Calculated properties

We ran r2SCAN on r2SCAN+rVV10 geometries on the reaction Ta-N + H2 → Ta-H + H-N of one molecule with one Ta-N bond in amorphous phase of Ta$_{3}$N$_{5}$ (lowest of all such bonds tested) (remark: barely checked against measurements; a learned potential made the glass; probably about 0.2 eV too low, to judge by coupled cluster on molecules; the search is unsure in glasses with a metal; the attacked bond doesn't fully break) and found that its ΔE‡ (relative to the separated gas molecule and glass) is 0.84 eV.
When In on Hf's site next to S on O's site in monoclinic HfO2 (P21/c) (charge 0, spin 1/2, on the O site with 3 Hf at a mean 2.08 Å, about C1 symmetry, nucleus: Hf with 6 O at 2.04 to 2.22 Å and 1 S at 2.84 Å, 2.84 Å from the atom with the most spin) is calculated with r2SCAN on HSE06 geometries (remark: this charge is never the stable one), the N↑ − N↓ in the atom's Voronoi cell is 0.030 electrons.
When a C atom (bonded to 3 H and In; C-In 2.19 Å) of intact adsorbed InMe3 on β-Si$_{3}$N$_{4}$(10$\bar{1}$0) (4.5 NH$_{2}$/nm², 4.5 NH/nm²) (adsorbed at a surface density of 0.76 × 10¹⁴ per cm²) is calculated with PBEsol ΔSCF on r2SCAN+rVV10 geometries (remark: not checked against measurements), the chemical shift ΔE$_{b}$ of the C 1s core level relative to C with 3 H and one In as bonded neighbours in an isolated In(CH3)3 molecule is -1.85 eV.
We ran LC-ωPBE-D3(BJ)/SMD//B3LYP-D4 on neutral hydrolysis in water of the Si–C linkage in SiF$_{3}$–C$_{6}$H$_{5}$ (cluster model of a low-k film as made or after plasma exposure) (model with 3 extra explicit waters, reacting associatively in pure water) (remark: this method missed its lab check) and found that its complexation free energy at 25 °C (reactant complex minus separated reactants) is 22.3 kJ mol⁻¹, its ΔG$_{TS1}$ relative to the sum of the isolated reactants (Si–O bond making, T = 25 °C) is 28.4 kJ mol⁻¹, its ΔG of the adduct intermediate with respect to the separate reactants at 25 °C is 14.5 kJ mol⁻¹, its ΔG(25 °C) for separated reactants → TS2 (3 H transfers accompanying Si–C cleavage) is 119.9 kJ mol⁻¹ and its Gibbs energy ΔG of the post-reactive complex relative to the reactants at infinite separation (25 °C) is -71.7 kJ mol⁻¹.
When gaseous Al(iBu) (name: isobutylaluminium) is calculated with binary-encounter-Bethe (BEB) theory on G0W0 levels//ωB97X-D3(BJ) (remark: not checked against measurements), the total cross section for ionization by electron impact at 50 eV is 15.6 Å², the total cross section for ionization by electron impact at 70 eV is 15.9 Å², the total cross section for ionization by electron impact at 100 eV is 15.0 Å², the total cross section for ionization by electron impact at 200 eV is 11.4 Å², the total cross section for ionization by electron impact at 500 eV is 6.47 Å² and the total cross section for ionization by electron impact at 1000 eV is 3.87 Å².
When an O atom (neighbours Ga at 2.10 Å (which has 5 O), In at 2.13 Å (6 O), In at 2.15 Å (6 O), In at 2.22 Å (6 O)) in amorphous indium-gallium oxide (2:1 In:Ga) (non-defective cell, melt-quench realization 5, spectrum broadened by 1 eV, photon energies calibrated using the experimental ZnO peak) is calculated with r2SCAN with a full core hole (remark: not checked against measurements; a learned potential made the glass), the absolute height of the 1st of 3 peaks in the oxygen K-edge absorption spectrum is 1.23 Mb, the X-ray absorption cross-section σ at the 2nd of 3 O K-edge peaks is 0.77 Mb and the O K-edge absorption cross section at the 3rd of 3 peaks is 0.77 Mb.
We ran RPBE//r2SCAN+rVV10 on the reaction C3H8(g) → CH(CH3)2* + H* (dissociative adsorption; CH(CH3)2 goes to the In atom and H to the N atom) at two bonded surface atoms (bare In and bare N) on clean InN(11-20) (1.40 nm² cell) (remark: not checked against measurements) and found that its E$_{ads}$ of the unreacted molecule (negative = bound) is 0.25 eV and its E(product, best site found) − E(separated reactants) is -0.29 eV.
We ran TASK on an As vacancy near the pseudomorphic In$_{0.5}$Ga$_{0.5}$P/GaAs(001) interface (GaAs side of interface 1, depth 4.9 Å, 4 Ga first neighbours) (remark: one site in one model; a metastable level in HSE06; the same calculation in HSE06 missed its lab check) and found that its thermodynamic charge transition level ε(+1/0) referenced to the GaAs valence band maximum is 0.66 eV and its thermodynamic charge transition level ε(0/-1) referenced to the GaAs valence band maximum is 0.61 eV.
We ran HSE06 on r2SCAN geometries on an O atom (bonded to 3 Ga; 3.06 Å from the defect) at interstitial H (charge +1; as a hydroxyl; nearest metals Ga at 2.5 Å, Ga at 2.6 Å, Ga at 3.1 Å, Ga at 3.4 Å and Ga at 3.5 Å) in amorphous gallium-zinc oxide (5:1 Ga:Zn) (remark: such values missed their lab check; a learned potential made the glass) and found that its NQCC C_Q for ¹⁷O is 5.05 MHz.
We ran r2SCAN on H diffusion along the coherent interface of Ir(111) with Ru(0001) (1:1 coincidence cell, rotation angle 0°, Ru strained by 0.5% and 0.5%) (remark: this method missed its lab check; an idealized interface; the defect probably lies lower away from the interface) and found that its relative energy of interstitial H, referenced to the most stable H state there is 0.00 eV.
When a pair of substitutional Zr and F atoms on the Cu sublattice of Cu (copper) (#225) (d = 4.49 Å vs 4.37 Å on the ideal lattice, 1 host neighbor in common, 108-site cell) is calculated with PBEsol on rescaled r2SCAN geometries (remark: the same calculation in r2SCAN missed its lab check on indium's pairs in Cu and Ag; the interaction reaches far, so further shells and periodic images may matter), the E$_{b}$ (positive if bound) is 0.069 eV.
We ran G0W0@ωB97X-D3(BJ)//ωB97X-D3(BJ) on gaseous TiCpCl2 (name: dichloro(cyclopentadienyl)titanium) (remark: not checked against measurements) and found that its negative of the energy of occupied level 1 relative to vacuum, counted from the highest, degenerate levels grouped is 8.2 eV, its negative of the energy of occupied level 2 relative to vacuum, counted from the highest, degenerate levels grouped is 9.7 eV, its negative of the energy of occupied level 3 relative to vacuum, counted from the highest, degenerate levels grouped is 10.1 eV, its negative of the energy of occupied level 4 relative to vacuum, counted from the highest, degenerate levels grouped is 11.5 eV, its negative of the energy of occupied level 5 relative to vacuum, counted from the highest, degenerate levels grouped is 11.7 eV and its negative of the energy of occupied level 6 relative to vacuum, counted from the highest, degenerate levels grouped is 12.2 eV.
When interstitial Li in MgZn7Se8 (F-43m) (an ordered alloy) is calculated with r2SCAN, the Bader charge of the Li atom in charge state +1 is 0.87 e.
When a silicon–germanium defect pair ($\mathrm{Si_{Al}}$–$\mathrm{Ge_{Al}}$) in sapphire (alumina) (charge +1, spin 1/2, about C1 symmetry, nucleus: Al with 6 O at 1.84 to 2.00 Å, 3.43 Å from the atom with the most spin) is calculated with HSE06 (remark: this charge is never the stable one; the isotropic part lacks core polarization), the ²⁷Al isotropic hyperfine coupling constant is 7.21 MHz and the b(²⁷Al) = (A$_{∥}$ − A$_{iso}$)/2 is 0.96 MHz.
We ran a mean-field microkinetic model on r2SCAN+rVV10//rev-vdW-DF2 (worse than guessing on published processes) on thermal ALD of TiSi on Si-terminated TiSi(210) (axes b < c < a) from TiCpCl3, then SiCl4, then H2 (doses: 10 Pa for 2 s then 100 Pa for 10 s then 100 Pa for 10 s, with 5 s purges) (remark: this model missed its lab check; the model has no sink for the precursor's carbon, so any that stays limits growth; some by-products' volatility is assumed; no growth of TiSi, with solid TiC favoured; that may be false, as this functional puts deposition too far uphill) and found that its net number of Si atoms deposited per unit area per cycle at 200 °C is 0.00 atoms/nm² and its net number of Ti atoms deposited per unit area per cycle at 200 °C is 0.00 atoms/nm².
We ran r2SCAN on a germanium monovacancy near the interface of HfO$_{2}$ with the (001) face of germanium (0.5 Å into the Ge from interface 1, the upper (001) face of Ge against HfO2, at a site bonded to 2 Ge + 2 O) (remark: one site in one model; shallow levels aren't counted; includes a wider rearrangement of the stack) and found that its stable charge state at the Ge VBM is 0.00 e and its defect charge state with the Fermi level at the Ge conduction band edge is -1 e.